Calculations on GaAl4As2Sb3 [R3m] with MACE-MPA-0+D3(BJ) (machine-learned potential) yield an elastic constant C44 of 24.24 GPa, a Poisson's ratio (Hill average) of 0.316 and a Vickers hardness (empirical estimate) of 4.177 GPa.